DFT results

At the DFT-r2SCAN level, Ba$_{2}$RuO$_{2}$Se$_{2}$ [C2/m] shows a shortest distance between two atoms of 1.927 Å.

According to SOGGA11, a lead dopant on a tin site in Ti$_{2}$ZnSn [P4/mmm] (sublattice concentration 1/8) has a substitution energy of 0.74 eV.

At the DFT-HSE06 level, an atomically thin sheet of ZrTeS$_{4}$ shows a theoretical widest gap near the Fermi level of 1.787 eV and a theoretical gap between filled and empty levels of 1.787 eV.

At the PBEsol+DMFT level, a neutral sulfur antisite on the platinum site (site 2 of 3) in VPt$_{3}$SSe$_{7}$ [Pm] (calculated in a cell of 24 atoms) shows a largest lasting moment of a d shell in the paramagnet of 1.585 μB and a largest instantaneous moment of a d shell of 2.255 μB.